## Ge3Si (P-1, No. 2), neutral Si-site vacancy (next to 4 Ge), 32-atom simulation cell, Ge-rich chemical potentials
MACE-MPA-0 (machine-learned potential) results
formation enthalpy: 1.84 eV

## nonacobalt octasulfide (I4/mmm, No. 139), neutral Co on the S site (4-fold site), 34-atom simulation cell, S-rich chemical potentials
MACE-MPA-0 (machine-learned potential) results
formation enthalpy: 4.54 eV

## Nb2S7SeW2 (Pm, No. 6), neutral S-site vacancy (site 2 of 7), 24-atom supercell, referenced to the pure elements
PET-MAD-S 1.6 (machine-learned potential) results
remark: doubtful: it includes the strain energy of another functional's geometry
formation enthalpy: 3.57 eV

## thallium indium sulfide-II, neutral Cu interstitial defect, 28-atom supercell, referenced to the pure elements
PBEsol results
formation enthalpy: 1.12 eV